{"compound": "rhombohedral SnSb2Te4", "space_group": "R-3m", "system": "Sn-site Mo (MoSn), 1 in 4", "method": "vdW-DF2", "remark": "doubtful: it includes the strain energy of another functional's geometry", "substitution energy [eV]": 1.80}
{"compound": "tetragonal V3Mo2Pd(101) surface", "space_group": "P4/mmm", "system": "8.7 Å film", "method": "SOGGA", "density of states within about 0.2 eV of the Fermi level [states/eV per atom]": 0.903, "spin polarisation near the Fermi level [%]": 9.63, "largest spin moment on one atom [μB]": 1.620}